Task: estimate the PET-OMat-S+D3(BJ) (machine-learned potential) result for Sc3In2N5 [R-3m] (-1.2% uniaxial strain along [0001]).
Answer: volume 11.7 A^3/atom